{"formula": "a-HfO₂ on a-InGaZn₄O₇", "case": "N on O's site with added H (charge 0; 6.8 Å into the amorphous InGaZn4O7 from the interface; nearest its centre are H at 0.5 Å, N at 0.5 Å and Ga at 2.0 Å) in a stack", "xc": "PBEsol on HSE06 geometries", "remark": "atoms' shifts narrowly missed their lab check; one small model of the interface", "change in initial-state Ga 2p binding energy caused by the defect at one atom 2.0 Å from its centre [eV]": 0.04, "change in initial-state Ga 2p binding energy caused by the defect at one atom 2.1 Å from its centre [eV]": 0.06, "change in initial-state Zn 2p binding energy caused by the defect at one atom 2.2 Å from its centre [eV]": 0.11, "change in initial-state O 1s binding energy caused by the defect at one atom 2.6 Å from its centre [eV]": 0.04, "change in initial-state O 1s binding energy caused by the defect at one atom 2.7 Å from its centre [eV]": -0.06, "change in initial-state Ga 2p binding energy caused by the defect at one atom 2.9 Å from its centre [eV]": 0.11}